formula, symmetry, system, method, average Poisson strain [%]
Hf2Ta3C5, R-3m, -0.5% uniaxial strain along [1-100], GGA-PBEsol, 0.110
LuYO3, "R3c, rhombohedral", +0.75% uniaxial strain parallel to [11-20], GGA-PBEsol, -0.262
Al2Sc5N7, "R-3m, rhombohedral", -1% uniaxial strain parallel to [0001], GGA-PBE, 0.170
h-boron nitride, -, -2% uniaxial strain parallel to [11-20], rev-vdW-DF2, 0.148
Al3As2Sb, "I-4m2, tetragonal", +1.5% uniaxial strain parallel to [001], r²SCAN, -0.469
Chevrel phase CaMo6S8, -, +1.6% uniaxial strain parallel to [0001], GGA-PBEsol, -0.595
TiNbPb2O6, "P4/mmm, tetragonal", +3% uniaxial strain parallel to [110], GGA-PBE, -0.957
GaIn2BaNaP4, "P-42m, tetragonal", -1.5% uniaxial strain parallel to [001], GGA-PBE, 0.479